Simulation summary

InAl3O6 [R3], point defect V_Al^{×} (site 1 of 3), 40-atom cell by PBE → M_tot per cell 3 Bohr magnetons, maximum atom-resolved spin moment 0.359 Bohr magnetons
SnGeS2Se2 [Pm] by PBE+D3(BJ) → minimum optical phonon frequency ω_min at the Γ point (imaginary modes negative) 73.83 cm-1
TiSSe [R3m], two-dimensional (2D) nanosheet, 1 layer by r²SCAN → theoretical band gap 0.76 eV
Fe2CoNi (110) [P4/mmm], 8.2 Å film by LDA → vacuum work function 4.84 eV